DFT results

r2SCAN meta-GGA predicts that Ta₃MoS₆ (P6₃22) has a heat of formation of -1.15 eV per atom. r2SCAN meta-GGA gives La₃Pd₂Ge₄ (C2/m) a heat of formation of -0.99 eV per atom.